[BEEF-vdW] CuV2F12 [P-1], sheet, 2 layers: electron affinity = 7.74 eV
[PBEsol] MgInSiN3 [Cc]: atomic volume = 12.1 Å3/atom